Computed values

With HSE06 on r2SCAN geometries, we obtain for an O atom (bonded to 3 In and 1 Zn; 3.48 Å from the defect) at interstitial H (charge -1; as a hydroxyl; nearest metals Ga at 2.4 Å, In at 2.6 Å, In at 2.7 Å, In at 2.7 Å and In at 3.2 Å) in amorphous mixed oxide of indium, gallium and zinc in the atomic proportions 10:1:1 (remark: such values missed their lab check; a learned potential made the glass; metals trap two of the electrons, and in HSE06 such forms are almost never as stable as charge +1; includes a lasting rearrangement of the glass) a quadrupole coupling C_Q of ¹⁷O of 2.63 MHz.

Calculations on decohesion at a (0001) layer of interstitial helium atoms in Co [No. 194] (1 He per 4 primitive in-plane unit cells (planar density 4.78 × 10¹⁴ cm⁻²), electrically neutral cell, fracture plane between layers initially 1.98 Å apart) with GGA-PBEsol yield a traction (at a rigid opening of 0.25 Å) of 20.0 GPa, a traction (at a rigid opening of 0.45 Å) of 24.1 GPa, a traction (at a rigid opening of 0.52 Å) of 24.4 GPa, a traction (at a rigid opening of 0.65 Å) of 23.7 GPa, a traction (at a rigid opening of 0.9 Å) of 20.7 GPa and a traction (at a rigid opening of 1.4 Å) of 12.5 GPa.